{"formula": "anti-Ruddlesden–Popper Ca4Bi2O", "case": "+3% uniaxial deformation along [001]", "xc": "DFT (PBEsol)", "remark": "doubtful", "mean clamped-ion dielectric constant": 11.83, "mean long-wavelength refractive index": 3.439}